Simulation summary

Cd1 Cr1 F6 Ga1 (P312) / PBEsol / shear modulus (VRH average): 10.13 GPa / isotropic Young's modulus in the Voigt–Reuss–Hill (VRH) scheme: 27.76 GPa / C$_{11}$: 77.75 GPa / C$_{12}$: 56.89 GPa / C$_{13}$: 24.55 GPa / C$_{33}$: 27.54 GPa
Ta1 Ti1 W1 (Imma) / PET-OMat-S (machine-learned potential) / shear modulus (VRH average): 57.14 GPa / isotropic Young's modulus in the Voigt–Reuss–Hill (VRH) scheme: 156.8 GPa / Poisson's ratio (Voigt–Reuss–Hill average): 0.372 / polycrystalline longitudinal sound velocity: 4.582 km/s / v$_t$ (polycrystal): 2.071 km/s / Debye temperature Θ$_D$ from the average sound velocity: 269.6 K
Al2 In1 P3 (Pmn2$_1$) / r²SCAN / shear modulus (VRH average): 45.63 GPa / isotropic Young's modulus in the Voigt–Reuss–Hill (VRH) scheme: 115.6 GPa / Poisson's ratio (Voigt–Reuss–Hill average): 0.267 / Vickers hardness predicted by an empirical model: 6.890 GPa / polycrystalline longitudinal sound velocity: 6.613 km/s
Co1 Pt7 (Fm$\bar{3}$m) / EAM (force field) / shear modulus (VRH average): 76.29 GPa / isotropic Young's modulus in the Voigt–Reuss–Hill (VRH) scheme: 210.4 GPa / C$_{11}$: 361.1 GPa / C$_{12}$: 254.4 GPa / C$_{44}$: 96.94 GPa / Poisson's ratio (Voigt–Reuss–Hill average): 0.379
Mg2NiPd3Al2 (I4mm) / PET-OMat-S (machine-learned potential) / shear modulus (VRH average): 36.13 GPa / isotropic Young's modulus in the Voigt–Reuss–Hill (VRH) scheme: 97.71 GPa / highest phonon frequency at q = 0 for the cell used in the calculation: 313.6 cm-1 / formation energy referenced to the P4/mmm phases of MgNi$_2$Al and MgPd$_2$Al: 8.815 meV per atom / Poisson's ratio (Voigt–Reuss–Hill average): 0.352 / polycrystalline longitudinal sound velocity: 4.858 km/s
Cl2 Se2 Zr1 (P$\bar{1}$) / PET-OMAD-S+D3(BJ) (machine-learned potential) / shear modulus (VRH average): 18.21 GPa / isotropic Young's modulus in the Voigt–Reuss–Hill (VRH) scheme: 45.81 GPa / Poisson's ratio (Voigt–Reuss–Hill average): 0.258
Al1 N5 Sc2 Y2 (R$\bar{3}$m) / PBEsol / shear modulus (VRH average): 125.8 GPa / isotropic Young's modulus in the Voigt–Reuss–Hill (VRH) scheme: 311.1 GPa / C$_{11}$: 364.6 GPa / C$_{12}$: 122.4 GPa / C$_{13}$: 96.75 GPa / C$_{33}$: 406.9 GPa
ordered BaAs$_{0.25}$P$_{2.75}$ (P1) / PET-MAD-S 1.6 (machine-learned potential) / shear modulus (VRH average): 21.37 GPa / isotropic Young's modulus in the Voigt–Reuss–Hill (VRH) scheme: 54.26 GPa / highest phonon frequency at q = 0 for the cell used in the calculation: 443.2 cm-1 / formation energy referenced to the P21/c phases of BaP$_3$ and BaAs$_3$: 2.139 meV per atom / Poisson's ratio (Voigt–Reuss–Hill average): 0.269 / polycrystalline longitudinal sound velocity: 4.163 km/s
Fe1 P2 Rh1 Sr1 (I$\bar{4}$m2) / MACE-MPA-0 (machine-learned potential) / shear modulus (VRH average): 35.04 GPa / isotropic Young's modulus in the Voigt–Reuss–Hill (VRH) scheme: 92.19 GPa / C$_{11}$: 179.1 GPa / C$_{12}$: 48.98 GPa / C$_{13}$: 58.09 GPa / C$_{33}$: 93.13 GPa
Ag1 Au1 Hf8 Rh2 (I4/mmm) / MACE-MPA-0 (machine-learned potential) / shear modulus (VRH average): 56.46 GPa / isotropic Young's modulus in the Voigt–Reuss–Hill (VRH) scheme: 150.6 GPa / highest phonon frequency at q = 0 for the cell used in the calculation: 163.5 cm-1 / formation energy referenced to the P4/mmm phases of Hf$_4$RhAu and Hf$_4$RhAg: -4.690 meV per atom / Poisson's ratio (Voigt–Reuss–Hill average): 0.334 / polycrystalline longitudinal sound velocity: 4.067 km/s
Au2 N1 Sr4 (I4/mmm) / PET-OMat-S (machine-learned potential) / shear modulus (VRH average): 16.07 GPa / isotropic Young's modulus in the Voigt–Reuss–Hill (VRH) scheme: 41.97 GPa / C$_{11}$: 67.46 GPa / C$_{12}$: 14.24 GPa / C$_{13}$: 24.22 GPa / C$_{33}$: 64.07 GPa
K2SrOsO6 (Fm-3m) / r²SCAN / shear modulus (VRH average): 36.15 GPa / isotropic Young's modulus in the Voigt–Reuss–Hill (VRH) scheme: 94.58 GPa / C$_{11}$: 188.5 GPa / C$_{12}$: 28.96 GPa / C$_{44}$: 19.91 GPa
NaBiF6 (R-3) / PBEsol / shear modulus (VRH average): 7.09 GPa / isotropic Young's modulus in the Voigt–Reuss–Hill (VRH) scheme: 16.08 GPa / C$_{11}$: 14.11 GPa / C$_{12}$: -1.84 GPa / C$_{13}$: 8.07 GPa
Li2 Lu2 S1 Te3 (C2) / MACE-MPA-0 (machine-learned potential) / shear modulus (VRH average): 6.09 GPa / isotropic Young's modulus in the Voigt–Reuss–Hill (VRH) scheme: 16.65 GPa / Poisson's ratio (Voigt–Reuss–Hill average): 0.366 / polycrystalline longitudinal sound velocity: 2.422 km/s / v$_t$ (polycrystal): 1.114 km/s / Debye temperature Θ$_D$ from the average sound velocity: 116.6 K
AgAuICl (Cm) / SevenNet-0 (machine-learned potential) / shear modulus (VRH average): 2.02 GPa / isotropic Young's modulus in the Voigt–Reuss–Hill (VRH) scheme: 5.42 GPa / Poisson's ratio (Voigt–Reuss–Hill average): 0.345 / polycrystalline longitudinal sound velocity: 1.270 km/s / v$_t$ (polycrystal): 0.617 km/s / Debye temperature Θ$_D$ from the average sound velocity: 62.15 K
KLi2Sb (Fm-3m) / PET-OMat-S (machine-learned potential) / shear modulus (VRH average): 12.32 GPa / isotropic Young's modulus in the Voigt–Reuss–Hill (VRH) scheme: 31.69 GPa / C$_{11}$: 53.52 GPa / C$_{12}$: 10.33 GPa / C$_{44}$: 8.30 GPa / Poisson's ratio (Voigt–Reuss–Hill average): 0.286
SrHfSe3 (P-1) / PET-MAD-S 1.6 (machine-learned potential) / shear modulus (VRH average): 16.79 GPa / isotropic Young's modulus in the Voigt–Reuss–Hill (VRH) scheme: 42.75 GPa / Poisson's ratio (Voigt–Reuss–Hill average): 0.273 / polycrystalline longitudinal sound velocity: 3.015 km/s / v$_t$ (polycrystal): 1.684 km/s / Debye temperature Θ$_D$ from the average sound velocity: 183.3 K
Co1 Ge1 Hf1 (P4/nmm) / MACE-MPA-0 (machine-learned potential) / shear modulus (VRH average): 75.58 GPa / isotropic Young's modulus in the Voigt–Reuss–Hill (VRH) scheme: 195.6 GPa / C$_{11}$: 229.1 GPa / C$_{12}$: 88.36 GPa / C$_{13}$: 130.1 GPa / C$_{33}$: 299.3 GPa
Ge1 Sb1 Se3 (R$\bar{3}$) / rVV10 / shear modulus (VRH average): 15.72 GPa / isotropic Young's modulus in the Voigt–Reuss–Hill (VRH) scheme: 40.46 GPa / C$_{11}$: 73.26 GPa / C$_{12}$: 26.29 GPa / C$_{13}$: 17.69 GPa / C$_{33}$: 36.04 GPa
ScIn2AlN4 (Cmmm) / SevenNet-0 (machine-learned potential) / shear modulus (VRH average): 79.42 GPa / isotropic Young's modulus in the Voigt–Reuss–Hill (VRH) scheme: 209.2 GPa / Poisson's ratio (Voigt–Reuss–Hill average): 0.317 / polycrystalline longitudinal sound velocity: 6.833 km/s / v$_t$ (polycrystal): 3.537 km/s / Debye temperature Θ$_D$ from the average sound velocity: 519.4 K
C1 Ga1 Sc2 Zr1 (P4/mmm) / PET-OMat-S (machine-learned potential) / shear modulus (VRH average): 87.82 GPa / isotropic Young's modulus in the Voigt–Reuss–Hill (VRH) scheme: 208.5 GPa / C$_{11}$: 241.6 GPa / C$_{12}$: 37.49 GPa / C$_{13}$: 39.94 GPa / C$_{33}$: 284.9 GPa
Ba3Cd3SbAs2H3 (R3) / PET-OMAD-S (machine-learned potential) / shear modulus (VRH average): 23.98 GPa / isotropic Young's modulus in the Voigt–Reuss–Hill (VRH) scheme: 59.95 GPa / C$_{11}$: 93.55 GPa / C$_{12}$: 33.56 GPa / C$_{13}$: 23.96 GPa / C$_{33}$: 42.08 GPa
Ba2 Cd1 Sb2 (Cmc2$_1$) / SevenNet-0 (machine-learned potential) / shear modulus (VRH average): 9.28 GPa / isotropic Young's modulus in the Voigt–Reuss–Hill (VRH) scheme: 24.80 GPa / Poisson's ratio (Voigt–Reuss–Hill average): 0.336 / polycrystalline longitudinal sound velocity: 2.668 km/s / v$_t$ (polycrystal): 1.327 km/s / Debye temperature Θ$_D$ from the average sound velocity: 129.9 K
yttrium oxyfluoride (Pnma) / PET-OMAD-S (machine-learned potential) / shear modulus (VRH average): 48.29 GPa / isotropic Young's modulus in the Voigt–Reuss–Hill (VRH) scheme: 124.1 GPa / Poisson's ratio (Voigt–Reuss–Hill average): 0.285 / polycrystalline longitudinal sound velocity: 5.605 km/s / v$_t$ (polycrystal): 3.075 km/s / Debye temperature Θ$_D$ from the average sound velocity: 429.4 K